Formula & Space group & Case & Functional & Remark & Result \\
\hline
gas-phase reaction Si(CH3)3(N(CH3)2) → Si(CH3)(N(CH3)2) + C2H6 & - & - & r²SCAN+rVV10//PBE0-D3(BJ) & not checked against measurements & ΔH_rxn at 298 K 214.0 kJ/mol \\
rutile (titanium(IV) oxide) & - & hydrogen interstitial adjacent to a hydrogen interstitial, charge +1, spin 1/2, about C1 symmetry, nucleus: O with 3 Ti at 1.87 to 2.03 Å, 2.03 Å from the atom with the most spin & PBEsol on HSE06 geometries & this charge is never the stable one & ¹⁷O isotropic hyperfine coupling constant 3.84 MHz; oxygen-17 anisotropic hyperfine constant b, defined by A∥ = a + 2b -1.83 MHz; N↑ − N↓ in the atom's Voronoi cell 0.011 electrons \\
splitting of CH3CH* into CH3* and CH* on the Al3Ta(110) surface with aluminum as the outermost layer & - & - & RPBE//rev-vdW-DF2 & not checked against measurements & surface reaction energy ΔE, each adsorbate in its own cell 0.28 eV \\
amorphous SiO2 surface with an OH density of 4.1 nm⁻² & - & reaction O-H* + CCTBA → O-Co2(CO)6(C6H10·H)* (CCTBA = dicobalt hexacarbonyl tert-butylacetylene), 1.45 nm² periodic slab model & HSE06-D3(BJ)//r²SCAN+rVV10 & not checked against measurements; one patch of a glass that a learned potential made; the reference surface relaxed to a lower form; the slab has a lower form & ΔE, separated reactants → adsorbed products -0.52 eV \\
antipolar orthorhombic (Pbca) HfO2 with La on 3.12% of the cation sites, Gd on 3.12% of the cation sites and compensating vacancies on 1.56% of the O sites & - & stress-free, one quasi-random Hf30LaGdO63 cell & r²SCAN+rVV10 & - & average Bader charge of La 2.12 e; average Bader charge of Hf 2.73 e; average Bader charge of Gd 2.21 e; average Bader charge of O -1.37 e \\
gas-phase dissociative electron attachment e⁻ + AlMe2(PH3) → AlMe(PH3) + CH3⁻ & - & - & B2GP-PLYP-D3(BJ)//ωB97X-D3(BJ) & not checked against measurements & reaction threshold energy from thermochemistry at 0 K 2.18 eV \\
4H-carborundum & P63mc & molybdenum incorporated on the carbon sublattice, 4H polytype, C(h) site, neutral, Mo relaxed off-site into an interstitial-vacancy-like configuration & hybrid DFT (HSE06) & from a small supercell, whose images affect the defect strongly & closest Mo···Si contact distance among Si atoms adjacent to Mo or to its site before relaxation 2.18 Å; longitudinal spring constant between molybdenum and its nearest silicon atom among the neighbors of its relaxed and initial positions 21.9 eV/Å²; length of each of the 2nd through 3rd shortest Mo–Si contacts, counting neighbors of Mo and of its unrelaxed position 2.21 Å; Mo–Si stretching force constant for the 2nd to 3rd nearest Si atoms among the neighbors of Mo and of its initial site 17.6 eV/Å²; d(Mo–C) for the 2 closest C neighboring Mo or its starting site 2.34 Å; k_stretch(Mo–C) for the 2 nearest C neighbouring Mo or its starting site 7.0 eV/Å² \\
low-density amorphous InGaZnO4 (4.75 g/cm³) & - & O atom (neighbours Ga at 1.85 Å (which has 4 O), In at 2.20 Å (4 O), In at 2.22 Å (5 O), In at 2.32 Å (4 O); 2.76 Å from the defect) at an O vacancy holding one H (charge 0; as H on metal; the missing O was bonded to 1 In, 1 Ga and 1 Zn; nearest metals In at 1.7 Å, Zn at 2.2 Å, Zn at 3.2 Å, In at 3.4 Å and Ga at 3.4 Å) & HSE06 on r²SCAN geometries & not checked against measurements; a learned potential made the glass; this form is never the stable one in HSE06 & isotropic hyperfine interaction constant of the ¹⁷O nucleus -54.6 MHz; principal ¹⁷O HFCC (smallest in magnitude) -45.7 MHz; principal ¹⁷O hyperfine coupling constant of intermediate magnitude -46.1 MHz; largest-magnitude ¹⁷O A-tensor principal component -72.1 MHz \\
gas-phase dissociation nPrOH⁺ → CH3CH2CH2O⁺ (rearranged) + H & - & parent molecule: 1-propanol & ωB97M-V//ωB97X-D3(BJ) & not checked against measurements & 0 K dissociation energy 0.68 eV \\
Al3Ni & Pnma & Ni on Al's site paired with one Al vacancy & RPBE + transition-state theory with r²SCAN vibrations & the same calculation in r2SCAN missed its lab check on diffusion in compounds; its lowest form is Ni vacancy plus 2 × Ni on Al's site; a lower path may exist & log10(D_defect,b / cm² s⁻¹) at 300 °C -10.9 \\
transition state of the gas-phase reaction RuCp2 + C6H5OH → Ru(OC6H5)Cp + CpH & - & singlet path; second reactant: a molecular model of a phenolic hydroxyl; surface modeled: an oxidised carbon mask, or a resist & ωB97X-D3(BJ) & - & bond-forming H···C distance 1.32 Å; forming-bond H-C Mayer BO 0.55 \\
gas-phase ligand-exchange reaction ScBr3 + AlI3 → ScBr2I + AlBrI2 & - & - & PW6B95-D3(BJ)//ωB97X-D3(BJ) & not checked against measurements & heat of reaction ΔH at 298 K 3.2 kJ/mol \\
process CdH(g) + e⁻ → Cd(g) + H⁺(g) + 2e⁻ & - & - & r²SCAN-D4//ωB97X-D3(BJ) & not checked against measurements & reaction threshold energy from thermochemistry at 0 K 14.52 eV \\
Si(001)-2×1 with adsorbed H on all spectator sites & - & band of the antisymmetric deformation of GeH3 bonded to Ge (mixed with the antisymmetric deformation of GeH3 bonded to Si; 3 modes per cell) at the reacting site after the step Ge2H6(g) → GeH3* + GeH3* (at neighbouring atoms of two dimers in one row (bare Si and bare Ge)), slab model with a cell area of 2.4 nm² & r²SCAN+rVV10 & not checked against measurements; this method's intensities are noisy on Si and Ge, and weak ones by twofold or more; the product may have lower forms & infrared intensity I⊥ (per cell, field perpendicular to the surface plane) 3.2 km/mol \\
clean cobalt (0001) surface & - & ordered monolayer of the carboxylic acid C5H10O2 (R-COOH → RCOO* + ½ H2, R = butyl), surface density 5.44 molecules per nm², 2 in each cell & rev-vdW-DF2 & this kind of calculation missed its lab check & z_max(molecules) − z_max(uncoated surface), excluding H atoms 7.3 Å \\
gas-phase dissociative ionization e⁻ + CrO2H(OiPr) → CrO2(OiPr) + H⁺ + 2 e⁻ & - & - & ωB97M-V//ωB97X-D3(BJ) & not checked against measurements; the double hybrid and the other functionals disagree & reaction threshold energy from thermochemistry at 0 K 15.64 eV \\